DFT-HSE06 run on A-type lanthana, O–Y complex (Oᵢ–Y_La), charge -1, spin 1/2, about Cs symmetry, nucleus: La with 7 O at 2.38 to 2.84 Å, 3.55 Å from the atom with the most spin, mean of 2 alike (remark: this charge is never the stable one; the isotropic part lacks core polarization) finished: isotropic ¹³⁹La hyperfine coupling a = -11.4 MHz, axial ¹³⁹La hyperfine coupling b (A∥ = a + 2b) = 1.25 MHz